Computed values

- V2Sr3Se7 (space group I4/mmm): GAM DOS within ~0.4 eV of E_F 0.700 states/eV per atom, spin polarization ratio near the Fermi energy 74.33 %, maximum spin magnetic moment on a single atom 1.764 μB
- Co2PtPdSi2 (space group P-4m2): hybrid DFT (HSE06) heat of formation -0.36 eV per atom